First-principles data

cubic RuAl (Pm-3m), solute Ti atoms, rich limits set by the pure elements or spontaneous vacancies, ignoring other compounds
functional: r²SCAN
remark: this method missed its lab check; this route is in doubt
activation energy for Ru-vacancy-mediated diffusion at equilibrium under Ru-rich conditions, referenced to the most stable site: 5.70 eV
equilibrium activation energy for diffusion by the Al vacancy mechanism, relative to its most stable site (Ru-rich limit): 5.88 eV
equilibrium activation energy for diffusion by the Ru vacancy mechanism, relative to its most stable site (Al-rich limit): 2.23 eV
activation energy for Al-vacancy-mediated diffusion at equilibrium under Al-rich conditions, referenced to the most stable site: 8.10 eV

cubic RuTi (Pm-3m), solute Al atoms, rich limits set by the pure elements or spontaneous vacancies, ignoring other compounds
functional: PBEsol on r2SCAN geometries
remark: the same calculation in r2SCAN missed its lab check; this route is in doubt
activation energy for Ru-vacancy-mediated diffusion at equilibrium under Ru-rich conditions, referenced to the most stable site: 9.71 eV
equilibrium activation energy for diffusion by the Ti vacancy mechanism, relative to its most stable site (Ru-rich limit): 5.07 eV
equilibrium activation energy for diffusion by the Ru vacancy mechanism, relative to its most stable site (Ti-rich limit): 5.38 eV
activation energy for Ti-vacancy-mediated diffusion at equilibrium under Ti-rich conditions, referenced to the most stable site: 6.78 eV